Relaxed structures from a DFT study of the aqueous cleavage of the Si-N bond of Si(OH)3-NHSi(OH)3 (a cluster model of silicon nitride) by HF2⁻ with NH4⁺; 3 further explicit waters, its parts already together

They can include metastable forms and fragments. Learned potentials proposed many of the starting structures.

The reactants' complex (2 F, 18 H, 2 N, 9 O and 2 Si atoms, singlet), relaxed in B3LYP-D4 in a continuum of water:
33
pbc="F F F"
O 0.524 2.749 -2.42
Si 0.167 1.356 -1.627
O -0.279 1.593 -0.068
O -1.153 0.71 -2.355
N 1.598 0.421 -1.744
Si 2.066 -1.087 -1.086
O 3.36 -1.018 -0.091
O 2.507 -2.046 -2.348
O 0.822 -1.721 -0.225
F 3.363 0.876 1.79
F 1.207 1.636 2.053
N -0.051 -0.834 2.314
O -2.748 -0.784 1.357
O -2.831 1.859 0.836
O -1.739 -1.606 -1.022
H -0.185 3.392 -2.568
H 0.371 1.666 0.68
H -1.491 -0.128 -1.956
H 2.267 0.799 -2.419
H 3.373 -0.334 0.619
H 2.975 -2.873 -2.157
H -0.094 -1.778 -0.604
H 2.369 1.243 1.917
H 0.152 -1.374 3.16
H -1.078 -0.799 2.147
H 0.387 -1.279 1.481
H 0.338 0.126 2.398
H -3.546 -1.145 1.772
H -2.924 0.183 1.201
H -3.403 2.116 0.097
H -1.916 1.836 0.46
H -2.202 -2.359 -1.418
H -2.208 -1.397 -0.172

The products' complex (2 F, 18 H, 2 N, 9 O and 2 Si atoms, singlet), relaxed in B3LYP-D4 in a continuum of water:
33
pbc="F F F"
O -3.287 -0.24 3.077
Si -1.965 -0.571 2.157
O -1.279 0.778 1.532
O -2.4 -1.619 0.984
N -0.761 -1.276 3.176
Si 2.209 -0.442 1.054
O 2.815 -0.661 -0.43
O 1.372 0.948 1.214
O 1.367 -1.727 1.554
F -1.804 1.501 -0.806
F 3.529 -0.254 1.966
N 0.658 2.451 -1.204
O 1.623 1.192 -3.568
O 1.075 -1.228 -2.375
O -1.467 -0.955 -1.487
H -4.086 0.09 2.637
H 0.394 0.9 1.394
H -2.028 -1.488 0.074
H -0.418 -0.675 3.93
H 2.181 -0.901 -1.161
H 1.156 2.073 -0.381
H 0.599 -1.594 2.202
H -1.552 1.108 0.607
H -1.015 -2.175 3.591
H 0.731 3.472 -1.214
H 1.069 2.057 -2.079
H -0.351 2.155 -1.118
H 2.579 1.266 -3.706
H 1.48 0.27 -3.246
H 0.132 -1.175 -2.063
H 1.169 -2.09 -2.808
H -2.104 -1.217 -2.17
H -1.621 0.025 -1.332

An intermediate (2 F, 18 H, 2 N, 9 O and 2 Si atoms, singlet), relaxed in B3LYP-D4 in a continuum of water:
33
pbc="F F F"
O -1.52 2.108 1.467
Si -1.734 1.244 0.112
O -3.329 1.053 -0.136
O -0.974 1.854 -1.186
N -1.067 -0.409 0.296
Si -1.206 -1.711 -1.244
O -0.345 -2.741 -0.243
O -2.86 -1.516 -1.079
O -0.371 -0.671 -2.234
F -1.349 -2.886 -2.452
F 1.303 2.8 -0.871
N 2.333 0.339 -1.203
O 0.929 -2.37 2.176
O 2.382 -0.091 1.57
O 1.132 2.449 1.69
H -0.575 2.333 1.687
H -3.543 0.185 -0.543
H -0.052 2.295 -1.084
H -1.497 -0.871 1.106
H -0.18 -3.619 -0.618
H 2.421 0.031 -0.204
H -0.499 0.285 -2.055
H -0.07 -0.35 0.538
H -3.394 -2.03 -1.703
H 2.018 1.343 -1.187
H 3.228 0.242 -1.69
H 1.612 -0.225 -1.677
H 0.445 -2.547 1.337
H 0.237 -2.264 2.847
H 1.812 -0.843 1.857
H 1.889 0.735 1.766
H 1.305 2.689 0.735
H 1.52 3.157 2.226

An intermediate (2 F, 18 H, 2 N, 9 O and 2 Si atoms, singlet), relaxed in B3LYP-D4 in a continuum of water:
33
pbc="F F F"
O -0.029 2.072 -0.777
Si -1.485 1.355 -0.516
O -2.53 2.305 -1.375
O -1.78 1.437 1.096
N -1.596 -0.239 -1.117
Si -0.835 -1.724 -0.637
O -1.544 -2.633 0.606
O 0.622 -2.192 -1.354
O 0.19 -0.897 0.598
F -1.721 -2.624 -1.822
F 2.299 -1.661 1.349
N 1.969 0.282 -1.831
O 3.573 0.614 0.499
O -2.881 -0.791 2.214
O 1.641 2.517 1.324
H 0.537 2.272 0.009
H -3.46 2.038 -1.405
H -2.223 0.663 1.529
H -2.258 -0.351 -1.884
H -2.197 -3.272 0.283
H 0.497 -2.733 -2.146
H -0.275 -0.599 1.393
H 1.336 -1.346 0.993
H 2.69 0.403 -1.084
H 1.569 -0.678 -1.763
H 1.215 0.973 -1.652
H 2.38 0.432 -2.756
H 2.981 1.309 0.858
H 3.232 -0.218 0.891
H -2.444 -1.534 1.733
H -2.624 -0.904 3.142
H 1.927 3.439 1.432
H 1.224 2.286 2.17
